Simulation summary

With r2SCAN, initial state alone, we obtain for pyrochlore La<sub>2</sub>Ce<sub>2</sub>O<sub>7</sub> (element: O) a mean initial-state E<sub>B</sub>(O 1s) of 526.21 eV and an initial-state ΔE<sub>B</sub> of O 1s (max − min over sites) of 0.33 eV.